At the r2SCAN+rVV10 level, the reaction [C6H6N]H* + Ru(EtCp)2 → [C6H6N]Ru(EtCp)* + EtCpH (Ru(EtCp)2 = bis(ethylcyclopentadienyl)ruthenium) at a full inhibitor layer of aniline (bound by aniline → C6H6N* + ½ H2; 4.0 per nm²) on 0.25 ML O(hcp)/Ru(0001) in the (2×2) phase (surface cell area 1.76 nm²) (remark: not checked against measurements; from a constrained structure, not a true saddle) shows an E_TS relative to the separated reactants of 4.75 eV and a transition-state energy relative to the adsorbed state of 5.46 eV.
According to rev-vdW-DF2//r2SCAN+rVV10, the reaction Ru(cymene)(chd) → Ru(chd)* + cymene* (Ru(cymene)(chd) = (1,3-cyclohexadiene)(p-cymene)ruthenium) at a full inhibitor layer of bis(dimethylamino)dimethylsilane (bound by SiMe2(NMe2)2 → SiC4H12N* + C2H6N*; 1.1 per nm²), less one molecule per cell, on clean TiN(100) (surface cell area 1.78 nm²) (remark: not checked against measurements; from a constrained structure, not a true saddle) has an E_TS relative to the separated reactants of 1.31 eV and a transition-state energy relative to the adsorbed state of 2.44 eV.
According to rev-vdW-DF2//r2SCAN+rVV10, the reaction Si(OH)(OtBu)3 → Si(OH)(OtBu)2* + OtBu* (Si(OH)(OtBu)3 = tris(tert-butoxy)(hydroxy)silane) at a full inhibitor layer of butanethiol (bound by BuSH → C4H9S* + ½ H2; 6.1 per nm²) on clean W(110) (surface cell area 1.48 nm²) (remark: not checked against measurements; a surface atom is drawn up, over an unknown barrier; from a constrained structure, not a true saddle) has an E_TS relative to the separated reactants of 12.67 eV, a transition-state energy relative to the adsorbed state of 13.22 eV and a shift of the transition-state energy by the inhibitor, inhibited less uninhibited surface, each at its best site of 14.16 eV.
According to rev-vdW-DF2//r2SCAN+rVV10, the reaction HfCl4 → HfCl3* + Cl* at a full inhibitor layer of diethyl disulfide (bound by Et2S2 → 2 C2H5S*; 2.7 per nm²), less one molecule per cell, on bare Cu(111) (1.48 nm² cell) (remark: not checked against measurements; the inhibitors move aside, over an unknown barrier; the reference layer relaxed to a lower form) has an E_TS relative to the separated reactants of -1.10 eV, a transition-state energy relative to the adsorbed state of 0.43 eV, a shift of the transition-state energy by the inhibitor, inhibited less uninhibited surface, each at its best site of -0.46 eV and a ΔE, separated reactants → adsorbed products of -1.47 eV.
At the rev-vdW-DF2//r2SCAN+rVV10 level, the reaction O-H* + Ta(NtBu)(NMe2)3 → O-Ta(NHtBu)(NMe2)3* (Ta(NtBu)(NMe2)3 = (tert-butylimido)tris(dimethylamido)tantalum) at a full inhibitor layer of (dimethylamino)trimethylsilane (bound by SiMe3(NMe2) + H* → SiC3H9* + C2H7N; 2.8 per nm²) on a-SiO2 (4.1 OH/nm²) (surface cell area 1.45 nm²) (remark: not checked against measurements; one patch of a glass that a learned potential made; the slab has a lower form) shows an E_TS relative to the separated reactants of 1.98 eV, a transition-state energy relative to the adsorbed state of 2.57 eV and a ΔE, separated reactants → adsorbed products of 1.49 eV.
At the optB88-vdW//r2SCAN+rVV10 level, the reaction Hf(NMe2)4 → HfC8H24N4(H)* (in which the surface's O-H bond parts, with what it took from the surface in brackets; Hf(NMe2)4 = tetrakis(dimethylamido)hafnium) at a full inhibitor layer of (dimethylamino)dimethyl(3,3,3-trifluoropropyl)silane (bound by SiMe2(C2H4CF3)(NMe2) + H* → SiC5H10F3* + C2H7N; 1.7 per nm²) on a-HfO2 (6.7 OH/nm²) (surface cell area 1.19 nm²) (remark: not checked against measurements; one patch of a glass that a learned potential made) shows an E_TS relative to the separated reactants of -0.36 eV and a transition-state energy relative to the adsorbed state of 0.68 eV.
At the r2SCAN+rVV10 level, the reaction ZnEt2 → C4H9Zn* + H* (by C-H scission; ZnEt2 = diethylzinc) at a full inhibitor layer of butanethiol (bound by BuSH → C4H9S* + ½ H2; 5.9 per nm²), less one molecule per cell, on clean Mo(110) (surface cell area 1.54 nm²) (remark: not checked against measurements; other bonds change too; the top may be a constrained point on the way into the layer) shows an E_TS relative to the separated reactants of -0.37 eV and a shift of the transition-state energy by the inhibitor, inhibited less uninhibited surface, each at its best site of 1.35 eV.
According to r2SCAN+rVV10, the reaction O-H* + WOCl4 → O-WOCl3* + HCl at a full inhibitor layer of (dimethylamino)trimethylsilane (bound by SiMe3(NMe2) + H* → SiC3H9* + C2H7N; 2.7 per nm²), less one molecule per cell, on amorphous Al2O3 with 7.2 OH per nm² (1.11 nm² cell) (remark: not checked against measurements; one patch of a glass that a learned potential made; the slab has a lower form) has an E_TS relative to the separated reactants of -0.80 eV, a transition-state energy relative to the adsorbed state of 0.54 eV, a shift of the transition-state energy by the inhibitor, inhibited less uninhibited surface, each at its best site of 0.57 eV, a ΔE, separated reactants → adsorbed products of -1.43 eV and an overall reaction energy, separated reactants to separated products of -1.20 eV.